DFT results

cubic YBi3Cl12 (yttrium bismuth chloride) [No. 229]
functional: DFT (PBEsol)
remark: doubtful: the cell and its end members may not have kept one structure
energy of mixing from BiCl3 and YCl3 in the Pm-3m structure: 10.24 meV/atom